Computed values

According to ωB97M-V//ωB97X-D3(BJ), the gas-phase dissociative ionization e⁻ + RhMeCl → RhCl + CH3⁺ + 2 e⁻ (remark: not checked against measurements) has a thermochemical threshold energy at 0 K of 11.79 eV.

According to r2SCAN+rVV10, a freestanding (001)-oriented ZrO₂ thin film 6 cation layers thick, cut from the ferroelectric orthorhombic Pca2_1 phase (polar axis c, at -1.5% biaxial strain, bare, faces named by its polarization as cut) (remark: this method missed its lab check; the film left that phase as it relaxed, and what it became depends on the search) has a change from the bulk in the spacing between cation layers 1 and 2 (counted from the polarization's positive face) of 3.2 %, a change from the bulk in the spacing between cation layers 2 and 3 (counted from the polarization's positive face) of 2.4 %, a change from the bulk in the spacing between cation layers 3 and 4 (counted from the polarization's positive face) of 2.1 %, a change from the bulk in the spacing between cation layers 4 and 5 (counted from the polarization's positive face) of 2.4 % and a change from the bulk in the spacing between cation layers 5 and 6 (counted from the polarization's positive face) of 3.2 %.

According to PBEsol on HSE06+D3(BJ) geometries, the model's 78 O atoms bonded to two Si in the amorphous SiO2 in a stack of amorphous SiO₂ on single-layer MoS₂ (remark: atoms' shifts narrowly missed their lab check; one small model of the interface) has a mean initial-state O 1s binding-energy shift (relative to the mean line inside the amorphous SiO2) of 0.00 eV, a lowest initial-state O 1s binding-energy shift (relative to the mean line inside the amorphous SiO2) of -0.29 eV and a highest initial-state O 1s binding-energy shift (relative to the mean line inside the amorphous SiO2) of 0.28 eV.

At the rev-vdW-DF2//r2SCAN+rVV10 level, the reaction GeH4(g) → GeH3* + H* (dissociative adsorption) at the two atoms of one dimer (bare Si and bare Si) on adsorbate-free Si(001)-(2×1) strained biaxially by +1.5% in the surface plane (2.44 nm² cell) (remark: r2SCAN+rVV10 missed its lab check on barriers) shows an activation barrier (from the adsorbed state) of 0.34 eV, a transition-state energy (relative to the separated reactants) of -0.10 eV, a reverse barrier of 2.07 eV and an overall barrier (largest rise from any state to a later one) of 0.34 eV.

At the DFT-PBEsol level, layered perovskite Sr₂TiO₄ (Ruddlesden-Popper type) with Ba occupying 4 of the Sr sites in every 4 formula units (lowest arrangement found, stress-free, space group P4/nmm, the ideal Ruddlesden-Popper cell's axes a ≤ b, single domain at 0 K and fixed strain) (remark: the same calculation in r2SCAN+rVV10 missed its lab check) shows a permittivity between fields of ±1 MV/cm (along b) of 123, a polarization induced by 1 MV/cm (along b) of 10.82 μC/cm² and an energy density stored at 1 MV/cm (along b) of 4.36 J/cm³.

At the RPBE ΔSCF on r2SCAN+rVV10 geometries level, a C atom (in C4H10Ga; bonded to 3 H and C; one of 2 alike) of reacted GaEt3 (split into C4H10Ga (on O) and C2H5 (on Mo)) on Mo(110) surface with a 1/2 ML (2×1) oxygen overlayer in threefold sites (coverage 0.89 per nm²) (remark: its lab check passed, but had no case like this; other products may be lower; the hole is probably overscreened in this small cell) shows a core-level C 1s binding energy (from the Fermi level, calibrated to one measured line) of 285.00 eV.

At the ωB97M-V//r2SCAN+rVV10 level, the reaction In(Me2amd)* + F* + H(Me2amd)(g) → In(Me2amd)2* + HF(g) (Me2amd = N,N'-dimethylacetamidinate) at a top In atom (originally bonded to 3 O and 3 F) on fluorinated bixbyite In2O3(111), with 3.4 F per nm² (1.78 nm² cell) (remark: not checked against measurements; a state may be metastable) shows a reaction energy of the ligand's uptake of 0.42 eV.

According to hybrid DFT (HSE06), an O-on-N substitution adjacent to a P-on-Si substitution (O_{N}–P_{Si}) in β-trisilicon tetranitride (P6₃/m, no. 176) (charge +1, spin 1/2, on the N site with 3 Si at a mean 1.73 Å, about Cs symmetry, nucleus: P with 3 N at 1.65 to 1.66 Å, part of the defect and with the most spin) (remark: this charge is never the stable one; the isotropic part lacks core polarization) has a principal ³¹P hyperfine value (smallest in size) of 1864 MHz, a principal ³¹P hyperfine value (middle in size) of 1869 MHz and a principal ³¹P hyperfine value (largest in size) of 2398 MHz.